Simulation summary

PBEsol at r²SCAN's lattice gives the Si_Y–O_i complex in C-type Y2O3 (charge -1, C1 symmetry) a mean Si–O distance (defect Si to 4 O neighbours) of 1.659 Å and a minimum O-Si bond distance at the defect site of 1.639 Å.